First-principles data

## amorphous InGaZnO4 of low density (5.53 g/cm³), O atom (bonded to 1 In and 2 Ga; 2.76 Å from the defect) at an O vacancy (charge 0; the missing O was bonded to 2 In, 1 Ga and 1 Zn; nearest metals Ga at 1.4 Å, Zn at 1.6 Å, In at 2.5 Å, In at 2.9 Å and Ga at 3.1 Å)
r2SCAN meta-GGA results
remark: not checked against measurements; a learned potential made the glass; with the core hole its sign may differ
initial-state O 1s binding-energy shift (relative to its element's mean in the defect-free film): 0.19 eV
initial-state O 1s binding-energy shift (relative to the same atom without the defect): -0.29 eV

## wurtzite-type AlN with magnesium substituted on 16.7% and hafnium on 16.7% of the cation sites, (0001) growth plane, +1% biaxial strain, disorder represented by a single quasi-random Al32Mg8Hf8N48 supercell
r2SCAN+rVV10 results
mean Bader charge of Al: 2.49 e
mean Bader charge of Mg: 1.70 e
mean Bader charge of Hf: 2.33 e
mean Bader charge of N: -2.33 e

## C2H9N2⁺ cation in water, singlet, protonated at amine N; ligand, in any protonation state: ethylenediamine
B3LYP-D4/C-PCM with no outer waters results
highest harmonic wavenumber: 3580 cm-1

## the reaction cyclo[CH2CH2CH2CH2CH2]* → cyclo[CH2CH2CH2CH2CH]* + H* on Cu(111)
harmonic transition-state theory on optB88-vdW//rev-vdW-DF2 results
remark: the same calculation in rev-vdW-DF2 missed its lab check on barriers
log10 of the forward rate constant in s⁻¹ (200 °C): -2.5
log10 of the forward rate constant in s⁻¹ (300 °C): 0.0
log10 of the forward rate constant in s⁻¹ (400 °C): 1.8
log10 of the backward rate constant in s⁻¹ (300 °C, per site at unit coverages): 8.9
log10 of the reaction probability per collision from the gas (300 °C): -10.9